DFT results

Task: estimate the SevenNet-l3i5 (machine-learned potential) result for NiCuAl (Cmcm, No. 63) (remark: doubtful: it relaxed to a cell whose proportions differ from the given one's by over 8%).
Answer: K_0 150 GPa

Q: What does PBEsol give for Na2TlPS4(100) (I-42m, No. 121) (3.5-Å-thick slab)?
A: The theoretical VBM–CBM gap is 2.1 eV.

Q: What does r²SCAN+SOC give for YZr5N6(010) (C2/m, No. 12) (4.9-Å-thick slab)?
A: The mean density of states in a window of roughly ±0.2 eV centred on E_F is 0.581 states/eV per atom.

Q: What does r2SCAN give for the point defect Al_{Si} (site 1 of 4) in Si2CGe (Pmc21, No. 26) (1 in every 16 substituted)?
A: The mean density of states in a window of roughly ±0.4 eV centred on E_F is 0.098 states/eV per atom.